DFT results

Si0.59375Ge0.3125Sn0.09375/Si0.53125Ge0.46875 on Si0.5Ge0.5(001); HSE06 + spin-orbit coupling; electron barrier from the first layer into the second layer: 0.0154 eV; hole barrier from the first layer into the second layer: 0.132 eV; theoretical Eg(first layer): 0.808 eV; theoretical Eg(second layer): 0.955 eV
β-Al0.25Ga1.75O3/β-In0.25Ga1.75O3 heterojunction, coherently strained to (010)-oriented β-Al0.75In0.5Ga0.75O3; a dielectric-dependent hybrid + spin-orbit coupling; electron barrier from the first layer into the second layer: -0.406 eV; theoretical Eg(first layer): 5.06 eV; theoretical Eg(second layer): 4.74 eV
GaN/In0.125Al0.625Ga0.25N heterojunction, coherently strained to (10−10)-oriented GaN; HSE06 + spin-orbit coupling; electron barrier from the first layer into the second layer: 0.274 eV; theoretical Eg(first layer): 3.22 eV; theoretical Eg(second layer): 3.74 eV
In0.3125Ga0.6875Sb/AlAs0.0625Sb0.9375 heterojunction, coherently strained to (001)-oriented AlSb; HSE06 + spin-orbit coupling; electron barrier from the first layer into the second layer: 0.607 eV; hole barrier from the first layer into the second layer: 0.541 eV; theoretical Eg(first layer): 0.323 eV; theoretical Eg(second layer): 1.47 eV
Zn0.25Mg0.75S0.6875Te0.3125/Hg0.5625Mg0.4375Se heterojunction, coherently strained to (001)-oriented MgS0.5625Te0.4375; HSE06 + spin-orbit coupling; electron barrier from the first layer into the second layer: -1.47 eV; hole barrier from the first layer into the second layer: 0.0141 eV; theoretical Eg(first layer): 2.61 eV; theoretical Eg(second layer): 1.15 eV
BaSnO3/SrZr0.5Sn0.5O3 heterojunction, coherently strained to (001)-oriented BaSnO3; a dielectric-dependent hybrid + spin-orbit coupling (remark: this method failed a lab check: barrier for electrons); electron barrier from the first layer into the second layer: 3.36 eV
InAs0.875P0.125/In0.8125Al0.0625Ga0.125As0.5625P0.4375 on InAs0.25P0.75(001); HSE06 + spin-orbit coupling; electron barrier from the first layer into the second layer: 0.241 eV; hole barrier from the first layer into the second layer: 0.239 eV; theoretical Eg(first layer): 0.439 eV; theoretical Eg(second layer): 0.919 eV
CdS0.125Te0.875/CdSe0.1875Te0.8125 heterojunction, coherently strained to (001)-oriented CdTe; HSE06 + spin-orbit coupling; electron barrier from the first layer into the second layer: -0.00270 eV; hole barrier from the first layer into the second layer: 0.0321 eV; theoretical Eg(first layer): 1.10 eV; theoretical Eg(second layer): 1.13 eV
Al0.75Ga0.25P/GaP heterojunction, coherently strained to (001)-oriented AlP; HSE06 + spin-orbit coupling; electron barrier from the first layer into the second layer: 0.391 eV; hole barrier from the first layer into the second layer: -0.473 eV; theoretical Eg(first layer): 2.23 eV; theoretical Eg(second layer): 2.15 eV
CdTe/Zn0.125Cd0.875Te on CdTe(001); HSE06 + spin-orbit coupling; electron barrier from the first layer into the second layer: 0.0344 eV; hole barrier from the first layer into the second layer: -0.0307 eV; theoretical Eg(first layer): 1.27 eV; theoretical Eg(second layer): 1.27 eV
Zn0.625Cd0.375S0.5625Se0.4375/GaAs0.6875P0.3125 heterojunction, coherently strained to (110)-oriented GaAs; HSE06 + spin-orbit coupling (remark: this method failed a lab check: barrier for electrons); electron barrier from the first layer into the second layer: 0.308 eV
YGaO3/Ca0.5Pb0.5TiO3 heterojunction, coherently strained to (001)-oriented LaGaO3; a dielectric-dependent hybrid + spin-orbit coupling (remark: this method failed a lab check: barrier for electrons); electron barrier from the first layer into the second layer: -2.11 eV
ZnSe0.6875Te0.3125/In0.5Ga0.5P heterojunction, coherently strained to (110)-oriented In0.625Ga0.375P; HSE06 + spin-orbit coupling (remark: this method failed a lab check: barrier for electrons); electron barrier from the first layer into the second layer: -0.118 eV
ZnS0.25Se0.625Te0.125/ZnS0.375Se0.625 heterojunction, coherently strained to (001)-oriented ZnS0.1875Se0.8125; HSE06 + spin-orbit coupling; electron barrier from the first layer into the second layer: 0.0426 eV; hole barrier from the first layer into the second layer: 0.352 eV; theoretical Eg(first layer): 2.18 eV; theoretical Eg(second layer): 2.57 eV
Al0.9375Ga0.0625As0.3125P0.25Sb0.4375/Ge heterojunction, coherently strained to (110)-oriented Cd0.625Mg0.375S; HSE06 + spin-orbit coupling (remark: this method failed a lab check: barrier for electrons); electron barrier from the first layer into the second layer: -0.326 eV
GaN/In0.25Ga0.75N heterojunction, coherently strained to (10−10)-oriented In0.25Ga0.75N; HSE06 + spin-orbit coupling; electron barrier from the first layer into the second layer: -0.439 eV; theoretical Eg(first layer): 2.73 eV; theoretical Eg(second layer): 2.27 eV
In0.0625Ga0.9375As/AlAs0.75Sb0.25 heterojunction, coherently strained to (001)-oriented GaAs; HSE06 + spin-orbit coupling; electron barrier from the first layer into the second layer: 0.104 eV; hole barrier from the first layer into the second layer: 0.110 eV; theoretical Eg(first layer): 1.19 eV; theoretical Eg(second layer): 1.41 eV
Si0.03125Ge0.96875/Si0.28125Ge0.59375Sn0.125 heterojunction, coherently strained to (001)-oriented Ge; HSE06 + spin-orbit coupling; electron barrier from the first layer into the second layer: 0.0219 eV; hole barrier from the first layer into the second layer: 0.00794 eV; theoretical Eg(first layer): 0.733 eV; theoretical Eg(second layer): 0.763 eV
Si0.65625Ge0.34375/Ge heterojunction, coherently strained to (001)-oriented Si0.65625Ge0.34375; HSE06 + spin-orbit coupling; electron barrier from the first layer into the second layer: 0.314 eV; hole barrier from the first layer into the second layer: -0.683 eV; theoretical Eg(first layer): 1.00 eV; theoretical Eg(second layer): 0.633 eV
Al0.875Ga0.125N/Al0.625Ga0.375N heterojunction, coherently strained to (0001)-oriented GaN; HSE06 + spin-orbit coupling; electron barrier from the first layer into the second layer: -0.364 eV; theoretical Eg(first layer): 4.80 eV; theoretical Eg(second layer): 4.31 eV
AlSb/AlAs0.25Sb0.75 on GaSb(001); HSE06 + spin-orbit coupling; electron barrier from the first layer into the second layer: -0.183 eV; hole barrier from the first layer into the second layer: 0.107 eV; theoretical Eg(first layer): 1.46 eV; theoretical Eg(second layer): 1.38 eV
Al0.125Ga0.875As/In0.1875Ga0.8125As0.0625P0.9375 on GaAs(001); HSE06 + spin-orbit coupling; electron barrier from the first layer into the second layer: 0.152 eV; hole barrier from the first layer into the second layer: 0.250 eV; theoretical Eg(first layer): 1.44 eV; theoretical Eg(second layer): 1.84 eV
Al0.75Ga0.25As0.875P0.125/In0.1875Al0.8125As0.3125P0.6875 heterojunction, coherently strained to (001)-oriented GaAs0.3125P0.6875; HSE06 + spin-orbit coupling; electron barrier from the first layer into the second layer: -0.131 eV; hole barrier from the first layer into the second layer: 0.315 eV; theoretical Eg(first layer): 1.76 eV; theoretical Eg(second layer): 1.94 eV
In0.6875Ga0.3125As/In0.375Al0.625As0.8125Sb0.1875 heterojunction, coherently strained to (001)-oriented GaSb; HSE06 + spin-orbit coupling; electron barrier from the first layer into the second layer: 0.768 eV; hole barrier from the first layer into the second layer: 0.0953 eV; theoretical Eg(first layer): 0.163 eV; theoretical Eg(second layer): 1.03 eV
In0.1875Al0.75Ga0.0625As/AlAs heterojunction, coherently strained to (001)-oriented In0.1875Al0.75Ga0.0625As; HSE06 + spin-orbit coupling; electron barrier from the first layer into the second layer: -0.169 eV; hole barrier from the first layer into the second layer: 0.104 eV; theoretical Eg(first layer): 1.94 eV; theoretical Eg(second layer): 1.88 eV
InAs/Al0.4375Ga0.5625Sb heterojunction, coherently strained to (001)-oriented GaSb; HSE06 + spin-orbit coupling; electron barrier from the first layer into the second layer: 1.26 eV; hole barrier from the first layer into the second layer: -0.401 eV; theoretical Eg(first layer): 0.263 eV; theoretical Eg(second layer): 1.12 eV
In0.1875Ga0.8125Sb/In0.25Ga0.75As0.3125Sb0.6875 heterojunction, coherently strained to (001)-oriented InAs; HSE06 + spin-orbit coupling; electron barrier from the first layer into the second layer: -0.281 eV; hole barrier from the first layer into the second layer: 0.179 eV; theoretical Eg(first layer): 0.439 eV; theoretical Eg(second layer): 0.336 eV
Ge/AlAs heterojunction, coherently strained to (110)-oriented Ge; HSE06 + spin-orbit coupling (remark: this method failed a lab check: barrier for electrons); electron barrier from the first layer into the second layer: -0.00618 eV [experiment: the interface of Ge with AlAs: conduction band offset = 0.55 eV (AlAs's edge is the higher, 300 K)]
In0.25Ga0.75As/Al0.1875Ga0.8125As heterojunction, coherently strained to (001)-oriented GaAs; HSE06 + spin-orbit coupling; electron barrier from the first layer into the second layer: 0.365 eV; hole barrier from the first layer into the second layer: 0.219 eV; theoretical Eg(first layer): 0.950 eV; theoretical Eg(second layer): 1.53 eV
In0.3125Ga0.6875As0.4375Sb0.5625/In0.5625Al0.0625Ga0.375As heterojunction, coherently strained to (001)-oriented InP; HSE06 + spin-orbit coupling; electron barrier from the first layer into the second layer: -0.333 eV; hole barrier from the first layer into the second layer: 0.592 eV; theoretical Eg(first layer): 0.432 eV; theoretical Eg(second layer): 0.691 eV
In0.1875Al0.0625Ga0.75As/Al0.125Ga0.875As0.5625Sb0.4375 heterojunction, coherently strained to (001)-oriented GaAs; HSE06 + spin-orbit coupling; electron barrier from the first layer into the second layer: 0.370 eV; hole barrier from the first layer into the second layer: -0.487 eV; theoretical Eg(first layer): 1.12 eV; theoretical Eg(second layer): 1.00 eV
β-Al1.5In0.5O3/β-AlGaO3 heterojunction, coherently strained to (010)-oriented β-Ga2O3; a dielectric-dependent hybrid + spin-orbit coupling; electron barrier from the first layer into the second layer: 0.270 eV; theoretical Eg(first layer): 6.08 eV; theoretical Eg(second layer): 6.12 eV